First-principles data

crystal  symmetry  case  method  remark  result
gas-phase dissociative ionization e⁻ + Zr(NHMe)(OMe)3 → Zr(OMe)3⁺ + NHMe + 2 e⁻  -  -  r2SCAN-D4//ωB97X-D3(BJ)  not checked against measurements  thermochemical reaction threshold ΔE(0 K) 9.50 eV
fourth intermediate in the aqueous cleavage of the Si-N bond of Si(NH2)2-NH in the ring Si(NH2)2NH(SiH2NH) (a cluster model of silicon nitride) by acid hydrolysis with H3O⁺  -  3 further explicit waters, etchant at 1 mol/L, associative path; at this point: adduct  ωB97M-V/SMD//B3LYP-D4  -  Si-N Wiberg bond order (bond to the leaving group) 0.38; IAO charge on the central Si atom 1.75 e; intrinsic atomic orbital (IAO) charge of the departing nitrogen -0.96 e; Wiberg bond order of the new Si–O bond 0.75
ligand exchange [Hf(OH)4(H2O)2] + Cl⁻ + H⁺ ⇌ [HfCl(OH)3(H2O)2] + H2O in water  -  -  PBE0-D3(BJ)/SMD//B3LYP-D4 with 12 explicit outer waters  not checked against measurements, and ωB97M-V/SMD's mean absolute error on binding constants is 1.8 log units  log K at 25 °C 2.8
reaction Ta((CH3)3CN)(N(CH3)2)(NH)* → Ta((CH3)3CN)(N(CH3)2)* + NH* on N-terminated ε-TaN(10-11)  -  -  rev-vdW-DF2  this method puts whole depositions too far uphill  ΔrE for separately adsorbed species 0.12 eV
MgO  -  P substitutional on O, spin state with total moment 0 μB for defect charge +3 and 1 μB for defect charge +2  r2SCAN  it has rearranged away from the named sites; one charge is never the lowest (negative U)  mass-weighted atomic displacement between the relaxed +3 and +2 charge states 8.92 amu^½ Å; maximum ionic displacement between the +3 and +2 charge states 1.13 Å
a-HfO2 with an OH site density of 6.7 sites/nm²  -  (cyclopentadienyl)tris(dimethylamido)hafnium adsorbed on a full inhibitor layer of butanethiol (bound by BuSH + OH* → C4H9S* + H2O; 3.3 per nm²), less one molecule per cell,, surface cell area 1.19 nm²  HSE06-D3(BJ)//r2SCAN+rVV10  not checked against measurements; one patch of a glass that a learned potential made  energy of molecular adsorption, with negative values meaning bound -0.90 eV
pristine am-InGaZnO4 surface  -  surface In atom (bonded to 3 O, and to O of the adsorbate; 4.2 Å below the adsorbate-free surface's top heavy atom) beside adsorbed atomic O, coverage = 0.86/nm2  r2SCAN on r2SCAN+rVV10 geometries  one small patch, and a learned potential made the glass; a bond of the surface opens  initial-state Bader charge of In (no core hole) 1.90 e; Bader charge on In in the core-hole state, including the charge of the hole 2.31 e
4H-SiC  P63mc, hexagonal  complex of a B substitutional on Si and interstitial C, 4H polytype, charge 0, spin 1/2, on the hexagonal site of Si, about Cs symmetry, nucleus: Si with 4 C at 1.86 to 1.89 Å, 2.65 Å from the atom with the most spin, mean of 2 alike  DD-PBE0 on HSE06 geometries  the isotropic part lacks core polarization  isotropic HFCC of ²⁹Si -72.2 MHz; ²⁹Si dipolar hyperfine coupling T (A∥ = a_iso + 2T) -3.35 MHz
exchange reaction Si(CH3)4(g) + Si2H6(g) → SiH(CH3)3(g) + CH3SiH2SiH3(g)  -  -  transition-state theory with Eckart tunneling on PBE0-D3(BJ)//ωB97X-D3(BJ)  not checked against measurements  log10(k∞/cm³ molecule⁻¹ s⁻¹) at 100 °C -53.4; log10(k∞/cm³ molecule⁻¹ s⁻¹) at 200 °C -45.1; log10(k∞/cm³ molecule⁻¹ s⁻¹) at 300 °C -39.7; log10(k∞/cm³ molecule⁻¹ s⁻¹) at 400 °C -35.9
an isolated pair of neutral P and Sn atoms  -  lowest electronic state found, classical scattering by the repulsive part of the potential, by centre-of-mass energy  scalar-relativistic CCSD(T)  not checked against measurements  momentum transfer cross-section σmt at a collision energy of 100 eV 4.01 Å²; momentum transfer cross-section σmt at a collision energy of 300 eV 2.42 Å²; momentum transfer cross-section σmt at a collision energy of 1000 eV 1.27 Å²; momentum transfer cross-section σmt at a collision energy of 3000 eV 0.608 Å²
single Br dopant replacing a host atom 5.2 Å under the Rh(110) surface  -  -  BEEF-vdW on rescaled rev-vdW-DF2 geometries  the same calculation in rev-vdW-DF2 missed its lab check on pure metals  Br_Rh defect formation energy with chemical potentials fixed by gas-phase HBr minus ½ H2 for Br and the elemental solid for Rh 3.08 eV
short-circuited Mo(110)/Pca2_1-Hf0.5Zr0.5O2(001)/Mo(110) heterostructure  -  single-domain cation-ordered film of 8 cation layers, sharp interfaces, bcc Mo electrodes strained to the film lattice, P relative to cubic fluorite  PBEsol with a finer k-mesh on r2SCAN+rVV10 geometries  the same calculation in HSE06 missed its lab check  electron Schottky barrier height with polarization pointing away from the interface 1.40 eV; electron Schottky barrier height with polarization pointing toward the interface 1.19 eV; Φp (P pointing away from the interface) 2.64 eV; Φp (P pointing toward the interface) 2.85 eV
W(110) with adsorbed W(CH3)2  -  -  r2SCAN+rVV10//rev-vdW-DF2  the same calculation in rev-vdW-DF2 missed its lab check  formation energy relative to W(s), CH4(g) and H2(g) 0.73 eV
ZrF2(OH)3(H2O)⁻ (aq)  -  octahedral, S = 0  B3LYP-D4/C-PCM with no outer waters  -  shortest Zr–F bond distance 2.038 Å; maximum bond length r_max(Zr–F) 2.046 Å; shortest distance from Zr to a coordinated hydroxide oxygen 2.024 Å; longest Zr–OH bond 2.064 Å; Zr–Ow bond distance 2.405 Å
the reaction C2H5* → C2H4* + H* on Al/Co-terminated CoAl(110)  -  -  r2SCAN+rVV10//rev-vdW-DF2  not checked against measurements; the slab's lower magnetic state isn't used  ΔrE for separately adsorbed species -0.82 eV
ZrCp(NMe2)3 adsorbed on Si(100)-(2×1), with one Cl on each dimer atom  -  molecular adsorbate, areal density 0.85 nm⁻²  r2SCAN+rVV10  the gap nearly closes, so it's sensitive to the cell and method  net charge of the adsorbed species by Bader partitioning 0.06 e; vacuum level shift upon adsorption -0.16 eV
LaNi2Sn2  I4/mmm, tetragonal  r²SCAN geometry  r2SCAN + spin-orbit coupling + Boltzmann transport with a constant mean free path  the same calculation in r2SCAN missed its lab check  single-band carrier concentration at 295 K from the absolute value of the mean RH 3.95 ×10²² cm⁻³; 295 K Hall mobility per nm of MFP 1.27 cm²/(V s)
a-SiO2 with an OH site density of 4.1 sites/nm²  -  reaction [C2H3O2]* + Mo(PhEt)2 → [C2H3O2]Mo(PhEt)* + PhEt (Mo(PhEt)2 = bis(ethylbenzene)molybdenum) at a full inhibitor layer of acetic acid (bound by AcOH + OH* → C2H3O2* + H2O; 3.4 per nm²), surface cell area 1.45 nm²  r2SCAN+rVV10  not checked against measurements; one patch of a glass that a learned potential made; the separated products may be too high; the slab has a lower form  reaction energy including product desorption, relative to the separated reactants 1.09 eV
F_O defect in a-In-Ga-Zn-O with a cation ratio of In:Ga:Zn = 1:4:1  -  O site with O–Ga bonds of 1.90, 1.90 and 1.92 Å before defect formation, εF at the CBM, μ = ½E(F2) and ½E(O2)  HISS  a learned potential made the glass; not checked against measurements; one site in one model; may include the glass's own relaxation  ΔEf (charge +1) 0.29 eV
reaction CH2C(O)CHC(CH)O* + O* → CH2C(O)CHC(C)O* + OH* on the Ru(0001) surface  -  -  rev-vdW-DF2  -  C-H bond length in the transition state (breaking bond) 1.47 Å; d(H–O) at the transition state for the incipient bond 1.27 Å; imaginary frequency of the transition state (magnitude, rigid slab) 1635 cm^-1; net charge on the adsorbate at the saddle point (Bader partitioning) -2.00 e; ΔE_ZPE‡ for the forward reaction -0.14 eV
unfunctionalized TiN(100)  -  ordered monolayer of the phosphonic acid C10H6F17O3P (R-PO(OH)2 → RPO3H* + ½ H2, R = 1H,1H,2H,2H-perfluorodecyl)  r2SCAN+rVV10 on rev-vdW-DF2 geometries  not checked against measurements; a small difference, which magnifies errors  ΔE per added molecule (2.80 → 3.20 molecules/nm², ΔE < 0 favorable) -6.5 eV; ΔE per added molecule (3.20 → 3.74 molecules/nm², ΔE < 0 favorable) -3.3 eV
clean Si(001)-(2×1) surface with one P substituted just below the reaction site  -  reaction SiH2Cl2(g) → SiHCl2* + H* (dissociative adsorption) at the two atoms of one dimer (bare Si and bare Si), 2.36 nm² supercell  r2SCAN+rVV10  not checked against measurements  E_ads of the unreacted molecule (negative = bound) -0.40 eV; reaction energy ΔE, separated reactants → product -2.43 eV
the Si vacancy on Rh-terminated Pnma Rh2Si(100)  -  ideal cut, lowest-energy termination  RPBE  not checked against measurements  effective formation energy at 300 °C relative to the stoichiometric bulk crystal 0.53 eV
polar orthorhombic (Pca21) HfO2 with Ca on 3.12% of the cation sites and Nb on 6.25% of the cation sites  -  stress-free, one quasi-random Hf29Nb2CaO64 cell  PBEsol  not checked against measurements  a-axis lattice constant 5.231 Å; b-axis lattice parameter 5.016 Å; c-axis length 5.044 Å
amorphous Si3N4 with 4.3 NH2 and 4.3 NH per nm²  -  ethanol adsorbed, 1.16 nm² cell  transition-state theory on r2SCAN+rVV10  not checked against measurements; one patch of a glass that a learned potential made; the slab has a lower form  Arrhenius parameter Ea of molecular desorption at 250 °C 0.77 eV; log₁₀ of the Arrhenius prefactor for desorption of the intact molecule, in s⁻¹, at 250 °C 16.6; base-10 logarithm of the rate constant for desorption of the intact molecule in s⁻¹ at 150 °C 7.3; base-10 logarithm of the rate constant for desorption of the intact molecule in s⁻¹ at 250 °C 9.1; base-10 logarithm of the rate constant for desorption of the intact molecule in s⁻¹ at 350 °C 10.3; base-10 logarithm of the rate constant for desorption of the intact molecule in s⁻¹ at 450 °C 11.1
a shorted capacitor of tetragonal (P4mm) PbTiO3 (001) between Co-ended CoAl(001) electrodes  -  17 cation planes thick, ending in TiO2, CsCl-type CoAl strained to fit the film, abrupt single-domain model  RPBE on r2SCAN+rVV10 geometries  not checked against measurements; carriers spilled into the film in r2SCAN+rVV10, so barriers and fields reflect a pinned band edge, not the interface  out-of-plane internal field E_int in the film (positive if parallel to the polarization) -3.2 MV/cm
gas-phase electron-impact dissociative ionization e + TiCl2Br2 → TiCl2Br⁺ + Br + 2e  -  -  ωB97M-V//ωB97X-D3(BJ)  not checked against measurements  thermochemical reaction threshold ΔE(0 K) 11.94 eV
aqueous [In(NH2OH)(H2O)5]³⁺  -  octahedral, singlet, ligand bound by 1 O on N, protonated at amine N; ligand, in any protonation state: hydroxylamine  B3LYP-D4/C-PCM with no outer waters  -  O–H bond length for the most positively charged H 0.974 Å; zero-point energy (ZPE) 440.8 kJ/mol; CN_In 6
La6Pd13Zn4  Im-3m, cubic  r²SCAN geometry  HSE06 + Boltzmann transport with a constant mean free path  not checked against measurements  transverse orbital magnetoresistance Δρ/ρ at Bλ = 100 T nm (averaged over three axes) 2.0 %; transverse orbital magnetoresistance Δρ/ρ at Bλ = 1000 T nm (averaged over three axes) 56 %; longitudinal orbital magnetoresistance Δρ/ρ at Bℓ = 100 T nm, averaged over three axes 2.2 %; longitudinal orbital magnetoresistance Δρ/ρ at Bℓ = 1000 T nm, averaged over three axes 42 %
the gas-phase dissociative ionization e⁻ + MoCl4(NCMe) → MoCl3(NCMe)⁺ + Cl + 2 e⁻  -  NCMe: acetonitrile  B2GP-PLYP-D3(BJ)//ωB97X-D3(BJ)  not checked against measurements  thermochemical reaction threshold ΔE(0 K) 10.38 eV
cubic Y2O3  -  N substitutional on O, charge +3, spin 1, about C1 symmetry, nucleus: N with 1 O at 1.26 Å and 3 Y at 2.45 to 2.72 Å, part of the defect and with the most spin  HSE06  this charge is never the stable one  p-projected spin magnetization within the atom's PAW sphere 0.860 electrons
first intermediate in the aqueous cleavage of the Si-O bond of Si(OH)3-OSiH3 (a cluster model of SiO2) by HF with HCl  -  3 further explicit waters, etchant at 1 mol/L, its parts already together, associative path; at this point: adduct  B3LYP-D4/C-PCM  -  Si–O distance to the leaving group 1.662 Å; Si-F bond length (entering group) 1.733 Å; entering group–reaction centre–leaving group bond angle 91 °